First-principles data

Task: estimate the DFT-PBE result for SnGe$_3$Si$_2$N$_8$ (space group No. 6).
Answer: mean electron mass 0.32 electron masses

Q: What does PBE+D3(BJ) give for CuSbCl$_4$ (space group No. 10)?
A: The mean electron mass is 0.78 electron masses.

Task: estimate the DFT-r2SCAN result for Ba2TiSi2O8 (space group P4bm) (remark: doubtful).
Answer: mean electron mass 3.29 electron masses

Task: estimate the DFT (LDA) result for CdZnSSe (space group No. 156) (uniaxial [0001] strain of +2.4%).
Answer: mean electron mass 0.07 electron masses

Task: estimate the mBJ result for RbBe$_2$BO$_3$F$_2$ (space group No. 155).
Answer: mean electron mass 0.65 electron masses

Q: What does optB88-vdW give for SrPbZr$_2$O$_6$ (space group No. 107) (cell parameters taken from SrPbTi$_2$O$_6$)?
A: The mean electron mass is 0.37 electron masses.

Q: What does DFT-r2SCAN give for zirconium titanate (space group No. 65) (remark: doubtful)?
A: The mean electron mass is 0.93 electron masses.

Q: What does DFT-PBEsol give for MgZnO$_2$ (space group No. 31) ((001) in-plane biaxial strain of -2%)?
A: The mean electron mass is 0.27 electron masses.

Task: estimate the DFT-PBE result for Zr$_2$PtNiSn$_2$ (space group No. 160) (uniaxial [1$\bar{1}$00] strain of +3%) (remark: doubtful).
Answer: mean electron mass 0.91 electron masses

Q: What does DFT-PBE give for NaLiNb2O6 (space group R3) (+4.5% shear strain between [0001] and [11-20]) (remark: doubtful)?
A: The mean electron mass is 2.37 electron masses.

Task: estimate the DFT-PBEsol result for Ga$_2$B$_3$N$_3$P$_2$ (space group No. 8).
Answer: mean electron mass 0.39 electron masses

Task: estimate the DFT-PBEsol result for CdSnSiGeO7 (space group P1) (+2.4% uniaxial strain along [010]).
Answer: mean electron mass 0.29 electron masses

Task: estimate the DFT-PBE result for lanthanum scandate (space group No. 156).
Answer: mean electron mass 0.98 electron masses

Q: What does optB88-vdW give for scandium aluminate (space group No. 161) (remark: doubtful)?
A: The mean electron mass is 2.87 electron masses.

Task: estimate the DFT-r2SCAN result for FeS2 (space group Pnnm) (on the lattice of FeSe2).
Answer: mean electron mass 1.76 electron masses

Q: What does DFT-PBEsol give for ZnGaAlO$_4$ (space group No. 74) ((001) in-plane biaxial strain of -1.2%)?
A: The mean electron mass is 0.29 electron masses.